First-principles data

| Compound | Symmetry | System | Theory | Remark | Result |
|---|---|---|---|---|---|
| Ga in place of one Ni atom 5.0 Å below the Ni/Si-terminated NiSi(010) surface | - | axes b < a < c | r2SCAN+rVV10 on rescaled rev-vdW-DF2 geometries | the same calculation in rev-vdW-DF2 missed its lab check on pure metals | Ga_Ni defect formation energy with chemical potentials from gas-phase GaH₃ minus 3/2 H₂ for Ga and the ferromagnetic elemental solid for Ni 0.98 eV |
| amorphous In-Ga-O with In:Ga = 1:5 | - | O atom (bonded to 1 In and 2 Ga at 1.86 to 2.11 Å), non-defective cell, melt-quench realization 6 | HSE06 on r2SCAN geometries | such values missed their lab check; a learned potential made the glass | ¹⁷O C_Q 5.94 MHz |
| HF attack on a SiF₃-N(CH₃)SiH₃ cluster representing SiCN with Si–N bond rupture in aqueous medium | - | microsolvated by 3 extra waters, 1 mol/L etchant, associative route | DLPNO-CCSD(T)/CBS//B3LYP-D4 plus ωB97M-V/SMD solvation | this method missed its lab check; in ωB97M-V/SMD it lies below a neighboring minimum, so is no barrier from that side | TS2 free energy referenced to the free reactants (H-transfer step, T = 25 °C) 16.7 kJ mol⁻¹ |
| isolated Pt atom adsorbed at the B-type ledge of Os(0001) (triangular microfacet geometry) | - | - | transition-state theory on r2SCAN+rVV10 | this method missed its lab check on barriers | downhill hop rate across the step edge, per path, 25 °C 2.7e+07 s⁻¹; downhill hop rate across the step edge, per path, 100 °C 2.3e+08 s⁻¹; downhill hop rate across the step edge, per path, 250 °C 2.6e+09 s⁻¹; downhill hop rate across the step edge, per path, 400 °C 9.9e+09 s⁻¹ |
| clean Si(100)-p(2×2) with buckled dimers | - | one impact of a neutral 25 eV Ar atom, incident 55° off normal, on a line 0.80 Å from Si at the top and 1.31 Å from Si 1.4 Å below the top, slab at 0 K, depth measured down from the highest host atom, negative above it | r2SCAN molecular dynamics | one trajectory, not a mean | distance between the projectile and the closest atom at time 1.2 fs 3.75 Å; distance between the projectile and the closest atom at time 7.1 fs 3.12 Å; distance between the projectile and the closest atom at time 13.1 fs 2.50 Å; distance between the projectile and the closest atom at time 19.2 fs 1.95 Å; distance between the projectile and the closest atom at time 26 fs 1.63 Å; distance between the projectile and the closest atom at time 34.2 fs 2.00 Å |
| reaction Ir(C2H4)2(Cp)* → Ir(C2H4)(Cp)* + C2H4* on Ir(111) precovered with 5.0 O per nm² | - | slab area 1.61 × 10⁻¹⁴ cm² per cell | RPBE//rev-vdW-DF2 | the clean surface's value is doubtful | ΔETS relative to the clean surface (gas-phase reference for both) 0.13 eV |
| GaMe3 adsorbed on hydroxylated α-Al2O3(0001), with 5.1 terminal OH and 5.1 bridging OH per nm² | - | adsorbed without dissociation, 0.73/nm² | r2SCAN+rVV10 | not checked against measurements | binding energy to the surface (negative if bound) -1.00 eV |
| Si₂Cl₆* → 2 SiCl₃* reaction on silicon-terminated CoSi₂(111) carrying a 3.6 nm⁻² CO precoverage | - | slab area 1.12 × 10⁻¹⁴ cm² per cell | RPBE//rev-vdW-DF2 | only an estimate, as no saddle converged; the clean surface's value is doubtful | ΔETS relative to the clean surface (gas-phase reference for both) 0.13 eV |
| P on Cu's site in amorphous Cu50Ta50 | - | mean over sites | r2SCAN | not checked against measurements; a learned potential made the glass; only 2 sites gave a value | substitutional defect formation energy (bulk P and bulk Cu reservoirs) -1.50 eV |
| Ag interstitial in a-Zr₂Al₂O₇ | - | charge state 0, averaged over cells | r2SCAN | not checked against measurements; a learned potential made the glass; charge or spin leaves the guest in some cells | Em for migration 10 Å away from the lowest-energy site 2.44 eV |
| wurtzite aluminium nitride | - | Ge_Al–Zr_Al center, charge +1, spin 1/2, about Cs symmetry, nucleus: Zr with 5 N at 2.04 to 2.71 Å, part of the defect and with the most spin | HSE06 | hardly checked against measurements for such a metal; this charge is never the stable one; the orbital term is left out, and may be large; the isotropic part lacks core polarization | axial hyperfine parameter b of ⁹¹Zr (defined by A∥ = a + 2b) 19.9 MHz |
| Al₇BN₈ | Cm, No. 8 | Feᵢ center, atomically ordered alloy | DD-RSH-CAM | a lower state may be missing; less sure for a partly filled d or f shell; this method missed its lab check | double acceptor level (−/2−) above Ev 4.68 eV; double acceptor level (−/2−) below Ec 1.21 eV |
| interstitial O near the monoclinic HfO₂(001)/amorphous SiO₂ interface | - | 2.2 Å into the monoclinic HfO2 from interface 1, bonded to 2 Hf + 1 O at charge +2, bonded to 2 Hf + 1 Si at charge -2, Fermi level at the VBM of monoclinic HfO2, against O2 molecules | r2SCAN | one site in one model; its depth differs with its charge; not checked against measurements | E_form(q = +1) 0.10 eV |
| Ti₃SiC₂ (titanium carbosilicide) | P6₃/mmc, No. 194 | palladium diffusing interstitially | r2SCAN | not checked against measurements | activation energy for migration within the (001) plane 0.20 eV; transition-state solution energy of Pd, highest saddle, vs. elemental bulk Pd 0.58 eV |
| the reaction MoOCl* → MoO* + Cl* on Mo/Si-terminated tetragonal MoSi2(110) | - | - | optB88-vdW//rev-vdW-DF2 | the same calculation in rev-vdW-DF2 missed its lab check | forward activation barrier from the adsorbed reactant 1.82 eV |
| organosilicate glass (SiCOH) with one methyl group to three Si (modelled as Si30C10O55H30) | - | reaction Si-CH3 + CH3OH → Si-OCH3 + CH4 of one molecule with one Si-CH3 bond, at one 1.83 Å bond picked as typical, with the attacked Si bonded to O at 1.61, O at 1.63, O at 1.65 and C at 1.83 Å, and the leaving C to 3 H and 1 Si at angles of 110°, 111° and 112° to the bond | transition-state theory on r2SCAN+rVV10 | not checked against measurements; the glass is a bond-switching model; may be several orders of magnitude too high; no tunnelling or back reaction | log10 rate coefficient (s⁻¹, molecule already at the bond, 25 °C) -22.7; log10(r/s⁻¹) for the per-bond rate r at 25 °C and an equilibrium gas pressure of 1 bar -22.9 |